Calculated properties

HfZrO4 in P21/c, no. 14, neutral O vacancy (next to 1 Hf and 2 Zr), supercell size: 36 atoms; r2SCAN+rVV10; theoretical widest gap near the Fermi level 2.766 eV; theoretical gap between filled and empty levels 1.169 eV
NaAgClBr in R3m, no. 160; HSE06@PBE; theoretical widest gap near the Fermi level 3.610 eV; theoretical gap between filled and empty levels 3.610 eV
beta-Ge3N4, neutral Ge vacancy, supercell size: 28 atoms; PBE0 (remark: doubtful); theoretical widest gap near the Fermi level 2.200 eV
Na4SiO4 in P-1, neutral Na vacancy (site 1 of 4), 36-atom cell; PBE+D3; theoretical widest gap near the Fermi level 3.501 eV; theoretical gap between filled and empty levels 0.000 eV
Al2SeS in P-6m2, no. 187, neutral Se-on-S antisite defect, supercell size: 32 atoms; PBE+D3(BJ); theoretical widest gap near the Fermi level 1.131 eV; theoretical gap between filled and empty levels 1.131 eV
Sc2AlN3 in P21/m, no. 11, neutral O interstitial defect, supercell size: 24 atoms; PBEsol0; theoretical widest gap near the Fermi level 2.252 eV; theoretical gap between filled and empty levels 2.252 eV
Zn5S2Te3 in Cm, no. 8, neutral Zn-on-Te antisite defect (site 3 of 3), supercell size: 30 atoms; GGA-PBEsol; theoretical widest gap near the Fermi level 0.368 eV; theoretical gap between filled and empty levels 0.368 eV
SnSi7C8 in Cm, no. 8, Bi replacing Si (site 4 of 7), with 7.14% bismuth; GGA-PBE; theoretical widest gap near the Fermi level 1.271 eV; theoretical gap between filled and empty levels 0.000 eV